o-HfO2 (Pca2_1), hydrogen-tantalum pair (H_i–Ta_Hf) by HSE06 (remark: some electrons of Ta_Hf–H_i(-5) may be the host's own; some electrons of Ta_Hf(-4) may be the host's own) → binding energy E_b (positive if bound) for Ta_Hf^{4-} + H_i^{1-} ⇌ (Ta_Hf–H_i)^{5-} 0.09 eV
α-Al2O3 (R-3c), Zn on Al's site next to interstitial Cu by PBE0 (remark: Zn_Al–Cu_i(+2) can rearrange into a lower defect; Zn_Al–Cu_i can rearrange into a lower defect) → binding energy E_b (positive if bound) for Zn_Al^{0} + Cu_i^{2+} ⇌ (Zn_Al–Cu_i)^{2+} 1.32 eV
m-ZrO2, scandium-fluorine pair (Sc_Zr–F_O) by r²SCAN → binding energy E_b (positive if bound) for F_O^{1+} + Sc_Zr^{1-} ⇌ (F_O–Sc_Zr)^{0} 0.46 eV
4H-SiC (P63mc), interstitial O next to interstitial O by HSE06 (remark: O_i–O_i(+2) can rearrange into a lower defect) → binding energy E_b (positive if bound) for Fermi energy at the valence band edge 1.46 eV
β-Ga2O3 (C2/m), nitrogen-aluminum pair (N_O–Al_Ga) by r²SCAN → binding energy E_b (positive if bound) for Al_Ga^{0} + N_O^{1+} ⇌ (Al_Ga–N_O)^{1+} -0.08 eV, binding energy E_b (positive if bound) for Al_Ga^{0} + N_O^{0} ⇌ (Al_Ga–N_O)^{0} -0.12 eV, binding energy E_b (positive if bound) for Al_Ga^{0} + N_O^{1-} ⇌ (Al_Ga–N_O)^{1-} -0.17 eV
HfZrO4 (Pc), Y on Zr's site next to Y on Zr's site, an ordered alloy by HSE06 (remark: the host may rearrange around Y_Zr–Y_Zr(+1); the host may rearrange around Y_Zr(+1)) → binding energy E_b (positive if bound) for Fermi level at the host's own trapped hole's level 0.82 eV
wurtzite GaN (P6_3mc), zinc-indium pair (Zn_Ga–In_Ga) by HSE06 → binding energy E_b (positive if bound) for Fermi energy at the valence band edge 0.04 eV, binding energy E_b (positive if bound) for Fermi energy at mid-gap -0.01 eV, binding energy E_b (positive if bound) for Fermi energy at the conduction band edge -0.01 eV, binding energy E_b (positive if bound) for neutral defects 0.04 eV